Computed values

crystal  space group  case  theory  remark  average volume per atom [Å3/atom]
Al<sub>3</sub>VZr<sub>2</sub>  R-3m, #166  uniaxially strained by -2.4% along [0001]  hybrid DFT (HSE06)  doubtful  17.6